Calculations on MoNi$_{2}$Zn [No. 123] with hybrid DFT (HSE06) yield an elastic constant C13 of 150.1 GPa, an elastic constant C33 of 270.6 GPa, an elastic constant C44 of 134.3 GPa, a Poisson's ratio (Hill average) of 0.285, a longitudinal speed of sound in a polycrystal of 5.960 km/s and a transverse speed of sound in a polycrystal of 3.270 km/s. With DFT (PBEsol), we obtain for CsLiZrF$_{6}$ [No. 149] an elastic constant C13 of 14.32 GPa, an elastic constant C33 of 34.18 GPa, an elastic constant C44 of 10.31 GPa, a Poisson's ratio (Hill average) of 0.312, a longitudinal speed of sound in a polycrystal of 3.266 km/s and a transverse speed of sound in a polycrystal of 1.707 km/s. Calculations on LiCd$_{2}$GaS$_{4}$ [No. 121] with HSE03 yield an elastic constant C13 of 44.27 GPa, an elastic constant C33 of 67.83 GPa, an elastic constant C44 of 31.14 GPa, a Poisson's ratio (Hill average) of 0.320, a longitudinal speed of sound in a polycrystal of 4.487 km/s and a transverse speed of sound in a polycrystal of 2.309 km/s. Calculations on LaTeF [P-6m2] with DFT (LDA) yield an elastic constant C13 of 43.89 GPa, an elastic constant C33 of 132.4 GPa, an elastic constant C44 of 46.45 GPa, a Poisson's ratio (Hill average) of 0.274, a longitudinal speed of sound in a polycrystal of 4.529 km/s and a transverse speed of sound in a polycrystal of 2.527 km/s. With DFT (PBEsol), we obtain for AgRhS$_{2}$ [No. 166] an elastic constant C13 of 82.93 GPa, an elastic constant C33 of 265.2 GPa, an elastic constant C44 of 10.41 GPa and a Poisson's ratio (Hill average) of 0.386. Calculations on In$_{4}$Al$_{3}$N$_{7}$ [No. 160] with DFT (PBEsol) yield an elastic constant C13 of 89.86 GPa, an elastic constant C33 of 330.7 GPa, an elastic constant C44 of 54.60 GPa, a Poisson's ratio (Hill average) of 0.311, a Vickers hardness (empirical estimate) of 10.23 GPa and a longitudinal speed of sound in a polycrystal of 6.586 km/s. With DFT (PBEsol), we obtain for ordered Sc$_{0.5}$In$_{0.5}$N [No. 166] an elastic constant C13 of 102.3 GPa, an elastic constant C33 of 358.8 GPa, an elastic constant C44 of 86.02 GPa, a Poisson's ratio (Hill average) of 0.263, a longitudinal speed of sound in a polycrystal of 7.230 km/s and a transverse speed of sound in a polycrystal of 4.099 km/s. With DFT (PBEsol), we obtain for TlInMo2O8 [P-3m1] an elastic constant C13 of 20.36 GPa, an elastic constant C33 of 36.89 GPa, an elastic constant C44 of 10.67 GPa, a Poisson's ratio (Hill average) of 0.320, a longitudinal speed of sound in a polycrystal of 3.419 km/s and a transverse speed of sound in a polycrystal of 1.759 km/s. With DFT (PBEsol), we obtain for In$_{3}$Al$_{4}$P$_{3}$As$_{4}$ [No. 160] an elastic constant C13 of 38.52 GPa, an elastic constant C33 of 134.3 GPa, an elastic constant C44 of 30.87 GPa, a Poisson's ratio (Hill average) of 0.282, a Vickers hardness (empirical estimate) of 5.345 GPa and a longitudinal speed of sound in a polycrystal of 5.273 km/s. With hybrid DFT (HSE06), we obtain for Ba$_{2}$Ga [No. 139] an elastic constant C13 of 7.14 GPa, an elastic constant C33 of 18.46 GPa, an elastic constant C44 of 8.12 GPa, a Poisson's ratio (Hill average) of 0.213, a longitudinal speed of sound in a polycrystal of 2.589 km/s and a transverse speed of sound in a polycrystal of 1.562 km/s. Calculations on MgCd2ZnSe4 [R3m] with HSE03 yield an elastic constant C13 of 33.96 GPa, an elastic constant C33 of 89.25 GPa, an elastic constant C44 of 15.88 GPa, a Poisson's ratio (Hill average) of 0.339, a longitudinal speed of sound in a polycrystal of 3.952 km/s and a transverse speed of sound in a polycrystal of 1.950 km/s. Calculations on MgPtIn [No. 107] with DFT (PBEsol) yield an elastic constant C13 of 84.44 GPa, an elastic constant C33 of 158.8 GPa, an elastic constant C44 of 68.61 GPa, a Drude plasma energy (mean over directions) of 6.023 eV, a Drude plasma energy (in the basal plane) of 6.263 eV and a Drude plasma energy (along c) of 5.512 eV. With DFT (PBEsol), we obtain for AuGaS$_{2}$ [No. 166] an elastic constant C13 of 55.09 GPa, an elastic constant C33 of 328.4 GPa, an elastic constant C44 of 8.51 GPa and a Poisson's ratio (Hill average) of 0.370. Calculations on TaNiCu [P-6m2] with hybrid DFT (HSE06) yield an elastic constant C13 of 110.8 GPa, an elastic constant C33 of 396.6 GPa, an elastic constant C44 of 47.51 GPa, a Poisson's ratio (Hill average) of 0.346, a longitudinal speed of sound in a polycrystal of 4.809 km/s and a transverse speed of sound in a polycrystal of 2.331 km/s. Calculations on MgAl$_{2}$TiO$_{6}$ [No. 146] with DFT (PBEsol) yield an elastic constant C13 of 109.3 GPa, an elastic constant C33 of 342.6 GPa, an elastic constant C44 of 101.9 GPa, a Poisson's ratio (Hill average) of 0.276, a longitudinal speed of sound in a polycrystal of 9.428 km/s and a transverse speed of sound in a polycrystal of 5.245 km/s. Calculations on Rb$_{2}$HgGeSe$_{4}$ [No. 121] with DFT (PBEsol) yield an elastic constant C13 of 8.73 GPa, an elastic constant C33 of 67.18 GPa, an elastic constant C44 of 6.24 GPa, a Poisson's ratio (Hill average) of 0.301, a longitudinal speed of sound in a polycrystal of 2.531 km/s and a transverse speed of sound in a polycrystal of 1.349 km/s. Calculations on AlB [No. 166] with DFT (PBEsol) yield an elastic constant C13 of 47.96 GPa, an elastic constant C33 of 248.9 GPa, an elastic constant C44 of 51.01 GPa, a Poisson's ratio (Hill average) of 0.230, a longitudinal speed of sound in a polycrystal of 9.533 km/s and a transverse speed of sound in a polycrystal of 5.644 km/s. Calculations on Zr$_{2}$TiAu [No. 123] with DFT (PBEsol) yield an elastic constant C13 of 119.8 GPa, an elastic constant C33 of 151.5 GPa, an elastic constant C44 of 76.87 GPa, a Poisson's ratio (Hill average) of 0.351, a longitudinal speed of sound in a polycrystal of 4.439 km/s and a transverse speed of sound in a polycrystal of 2.127 km/s. Calculations on KGaSnS$_{4}$ [No. 82] with DFT (PBEsol) yield an elastic constant C13 of 12.45 GPa, an elastic constant C33 of 22.08 GPa, an elastic constant C44 of 8.72 GPa, a Poisson's ratio (Hill average) of 0.279, a longitudinal speed of sound in a polycrystal of 3.258 km/s and a transverse speed of sound in a polycrystal of 1.804 km/s. Calculations on Cd$_{2}$Zn$_{5}$S$_{4}$Se$_{3}$ [No. 160] with DFT (PBEsol) yield an elastic constant C13 of 42.67 GPa, an elastic constant C33 of 126.1 GPa, an elastic constant C44 of 20.68 GPa, a Poisson's ratio (Hill average) of 0.331, a longitudinal speed of sound in a polycrystal of 4.489 km/s and a transverse speed of sound in a polycrystal of 2.259 km/s. With DFT (PBEsol), we obtain for CuInAl$_{3}$GaS$_{8}$ [No. 160] an elastic constant C13 of 51.33 GPa, an elastic constant C33 of 170.4 GPa, an elastic constant C44 of 32.47 GPa, a Poisson's ratio (Hill average) of 0.312, a longitudinal speed of sound in a polycrystal of 6.130 km/s and a transverse speed of sound in a polycrystal of 3.202 km/s. Calculations on Ag$_{3}$AuSe$_{2}$ [No. 155] with DFT (PBEsol) yield an elastic constant C13 of 27.67 GPa, an elastic constant C33 of 76.17 GPa, an elastic constant C44 of 0.59 GPa and a Poisson's ratio (Hill average) of 0.451. Calculations on Al3PAs2 [P3m1] with DFT (PBEsol) yield an elastic constant C13 of 41.00 GPa, an elastic constant C33 of 148.6 GPa, an elastic constant C44 of 36.35 GPa, a Poisson's ratio (Hill average) of 0.272, a Vickers hardness (empirical estimate) of 6.237 GPa and a longitudinal speed of sound in a polycrystal of 6.348 km/s. With DFT (PBEsol), we obtain for Ca$_{2}$MgSe$_{3}$ [No. 164] an elastic constant C13 of 35.65 GPa, an elastic constant C33 of 97.88 GPa, an elastic constant C44 of 39.95 GPa, a Poisson's ratio (Hill average) of 0.241, a longitudinal speed of sound in a polycrystal of 5.063 km/s and a transverse speed of sound in a polycrystal of 2.956 km/s.